Calculated properties

At the r2SCAN meta-GGA level, V2AsSe (No. 187) shows a formation energy per atom of -0.80 eV per atom.
At the r²SCAN+U level, CuWO4 (I41/a) shows a maximum altermagnetic spin splitting of 0.27 eV, a mean altermagnetic spin-splitting energy ⟨ΔE⟩ of 0.045 eV and an energy by which the lowest altermagnetic ordering is favored over its best non-AM competitor of 0.3 meV per magnetic atom.
At the r2SCAN meta-GGA level, NbIn2Zn2N5 (No. 166) shows a net magnetic moment μ of 0.00 Bohr magnetons per atom.
According to r²SCAN+rVV10, Au3SeF (P21/c) has a formation energy per atom of -0.43 eV per atom.
At the r²SCAN+rVV10 level, GaSi2Sb (No. 6) shows a ρ of 4.25 g/cm3, a signed distance to the hull of all other phases (positive above) of 45 meV atom⁻¹, a cohesive energy (E_coh) of 3.92 eV per atom and a DOS at the Fermi level of 0.01 per eV per atom.
At the r2SCAN meta-GGA level, the (0001) surface of Ti2MoFe6 (P63/mmc) shows a surface energy γ of 2.69 J m⁻².
According to r2SCAN meta-GGA, a (10-1)-oriented Sc8MgK10GeS20 surface (No. 10) has a surface energy γ of 0.37 J m⁻².
At the HSE06 hybrid DFT level, Li4HfF8 (Pnma) shows a theoretical minimum direct band gap of 9.40 eV and a theoretical Eg (with SOC) of 9.40 eV.